First-principles data

With HISS, we obtain for Ni5AgSe (P4/mmm, #123) a calculated energy gap of 0.00 eV.

Calculations on Ti4In2Sn5Ge (Cm, #8) with HSE (remark: doubtful: it includes the strain energy of another functional's geometry) yield a heat of formation of -0.16 eV atom⁻¹.

Calculations on Na3RuF7 (Cm, #8) (on the lattice of Ag3RuF7) with TASK yield a net magnetization of 0.18 μB per atom.

With RPA@PBEsol, we obtain for MnNi2Li (Fm-3m, #225) (remark: doubtful: it includes the strain energy of another functional's geometry) a heat of formation of -0.03 eV atom⁻¹.